Calculated properties

Formula & Symmetry & Case & Method & Remark & Result \\
\hline
wurtzite AlN & P63mc & Mg substituting for Al, 1 in 18 & DFT-LDA & doubtful: it includes the strain energy of another functional's geometry & substitution energy 3.85 eV \\
Mg$_{2}$AgCuSb$_{2}$ & R3m, No. 160 & neutral antisite antimony on the silver sublattice (Sb$_\text{Ag}$), 24-atom cell & DFT (PBE) & - & near-Fermi-level density of states (DOS, window half-width ≈ 0.4 eV) 0.260 states/eV per atom \\
Ti4Ge3Si5 & C2 & neutral Ti-on-Ge antisite (site 3 of 3), 36-atom cell, from the pure elements & DFT-LDA & doubtful: it includes the strain energy of another functional's geometry & formation energy E$_{f}$ 0.44 eV \\
niobium monoxide (NbO) & Pm$\bar{3}$m, No. 221 & selenium-for-oxygen substitution (Se$_\text{O}$), 1 in 12 & DFT (PBEsol) & - & substitution energy 6.05 eV \\
Ti2CoNiSi8 & Cmmm & neutral Ti vacancy, 24-atom cell & DFT (PBE) & - & average outward breathing displacement of the defect's nearest neighbours -0.046 angstrom; maximum change in position of a host atom 0.107 angstrom \\
(010)-oriented SnGe$_{2}$N$_{4}$ surface & P2$_{1}$/m, No. 11 & 4.8 Å film & PBE+D3 & - & electron affinity 5.93 eV \\
(110)-oriented alpha-tantalum metal surface & - & 7.0 Å film & PW91 & - & near-Fermi-level density of states (DOS, window half-width ≈ 0.2 eV) 1.363 states/eV per atom \\
ScInO$_{3}$ & R$\bar{3}$, No. 148 & - & HSEsol & - & calculated electronic band gap 4.79 eV \\